Computed values

Compound & Case & Theory & Remark & Result \\
\hline
amorphous oxide with a metal composition of In:Ga:Zn = 4:1:1 & O atom (bonded to 2 In and 1 Ga; 3.20 Å from the defect) at an O vacancy holding one H (charge -1; as H on metal; the missing O was bonded to 2 In and 1 Ga; nearest metals In at 1.7 Å, In at 1.8 Å, In at 2.1 Å, In at 3.0 Å and In at 3.6 Å) & HSE06 on r2SCAN geometries & such values missed their lab check; a learned potential made the glass; it may ionize in a larger cell; metals trap two of the electrons, and in HSE06 such forms are almost never as stable as charge +1 & C_Q(¹⁷O) 4.80 MHz \\
low-density a-InGaZnO$_4$ model with ρ = 5.24 g·cm⁻³ & O atom (bonded to 2 In and 1 Zn at 2.00 to 2.05 Å), undefected host, quenched structure no. 2 & r2SCAN & such values missed their lab check; a learned potential made the glass & C_Q(¹⁷O) 4.60 MHz; EFG tensor asymmetry 0.61 \\
indium zinc oxide (amorphous, 1 In per 1 Zn) & O atom (bonded to 2 In and 3 Zn at 1.95 to 2.50 Å), undefected host, quenched structure no. 4 & r2SCAN with semicore states & such values missed their lab check; a learned potential made the glass & C_Q(¹⁷O) 3.04 MHz \\
indium gallium oxide (amorphous, 3 In per 1 Ga) & O atom (bonded to 2 In and 1 Ga; 3.28 Å from the defect) at an O vacancy holding one H (charge +1; as H on metal; the missing O was bonded to 1 In and 2 Ga; nearest metals Ga at 2.1 Å, In at 2.3 Å, Ga at 2.7 Å, Ga at 3.3 Å and In at 3.5 Å) & LAK on r2SCAN geometries & such values missed their lab check; a learned potential made the glass & C_Q(¹⁷O) 5.82 MHz \\
amorphous In-Ga-Zn oxide (In:Ga:Zn = 1:3:2) & O atom (bonded to 1 In and 2 Ga; 2.86 Å from the defect) at an O vacancy (charge +2; the missing O was bonded to 2 In, 1 Ga and 1 Zn; nearest metals Ga at 2.1 Å, In at 2.3 Å, Zn at 2.5 Å, In at 2.7 Å and Ga at 3.6 Å) & HSE06 on r2SCAN geometries & such values missed their lab check; a learned potential made the glass; includes a lasting rearrangement of the glass & C_Q(¹⁷O) 5.00 MHz \\